Computed values

crystal & symmetry & system & measured & functional & result \\
\hline
rhombohedral Sb$_3$Te$_4$ & R$\bar{3}$m, rhombohedral & - & - & r²SCAN+rVV10 & theoretical density 6.50 g/cm³; energy relative to the most stable decomposition products 66 meV/atom; cohesive energy E$_c$ 2.69 eV atom⁻¹; DOS at E$_F$ 0.51 per eV per atom \\
cubic Y$_3$InC & Pm$\bar{3}$m, cubic & - & - & r²SCAN+rVV10 & theoretical density 5.54 g/cm³; energy relative to the most stable decomposition products -109 meV/atom; cohesive energy E$_c$ 5.38 eV atom⁻¹; DOS at E$_F$ 0.07 per eV per atom \\
orthorhombic La$_2$Pd$_3$Ag$_4$ & Cmcm, orthorhombic & NSP calculation & - & r²SCAN & theoretical density 9.50 g/cm³; cohesive energy E$_c$ 4.01 eV atom⁻¹; DOS at E$_F$ 0.519 per eV per atom \\
hexagonal SrNi$_2$Ir$_3$ & P6/mmm, hexagonal & - & - & r²SCAN & theoretical density 13.36 g/cm³; energy relative to the most stable decomposition products 33 meV/atom; cohesive energy E$_c$ 5.58 eV atom⁻¹; DOS at E$_F$ 0.94 per eV per atom \\
tetragonal Hf$_4$NbN$_4$ & I4/m, tetragonal & - & - & GGA-PBEsol & theoretical density 12.89 g/cm³; energy relative to the most stable decomposition products 30 meV/atom; DOS at E$_F$ 0.33 per eV per atom \\
monoclinic BaAs$_2$P & C2/m, monoclinic & - & - & r²SCAN & theoretical density 4.86 g/cm³; energy relative to the most stable decomposition products 25 meV/atom; DOS at E$_F$ 0.02 per eV per atom \\
NbP & Fm-3m & - & NbP (tetragonal, I41md): density = 6.5 g/cm³ (298 K) & r²SCAN & theoretical density 6.33 g/cm³; cohesive energy E$_c$ 5.61 eV atom⁻¹; DOS at E$_F$ 0.697 per eV per atom \\
monoclinic Sr$_5$PbNb$_{36}$O$_{96}$ & C2, monoclinic & - & - & r²SCAN & theoretical density 5.13 g/cm³; energy relative to the most stable decomposition products 16 meV/atom; cohesive energy E$_c$ 6.68 eV atom⁻¹ \\
tetragonal NdScSb & I4/mmm, tetragonal & - & - & r²SCAN+rVV10 & theoretical density 6.32 g/cm³; energy relative to the most stable decomposition products -50 meV/atom; DOS at E$_F$ 0.88 per eV per atom \\
tetragonal AgZn$_2$BO$_4$ & I$\bar{4}$2m, tetragonal & - & - & r²SCAN & theoretical density 6.25 g/cm³; energy relative to the most stable decomposition products 45 meV/atom; cohesive energy E$_c$ 4.52 eV atom⁻¹ \\
Pd2Si3 & P63/mmc & - & - & r²SCAN & theoretical density 6.27 g/cm³; energy relative to the most stable decomposition products 143 meV/atom; cohesive energy E$_c$ 4.71 eV atom⁻¹; DOS at E$_F$ 0.24 per eV per atom \\
scheelite-type barium tungstate & I4$_1$/a, tetragonal & - & density = 6.4 g/cm³ (tetragonal) & r²SCAN & theoretical density 6.33 g/cm³; energy relative to the most stable decomposition products -88 meV/atom; cohesive energy E$_c$ 6.42 eV atom⁻¹ \\